First-principles data

[DFT (PBE)] trigonal NiPtAsI (P3m1, no. 156), at 4 GPa: volumetric change = -4.785 %
[DFT (PBEsol)] tetragonal PbTiO2S (P4/mmm, no. 123), at 7.5 GPa: volumetric change = -5.285 %
[DFT (PBE)] tetragonal MgCu3S4 (P4mm, no. 99), at 4 GPa: volumetric change = -9.365 %
[DFT (PBEsol)] tetragonal ScTaO4 (P-4m2, no. 115), at 1.5 GPa: volumetric change = -0.751 %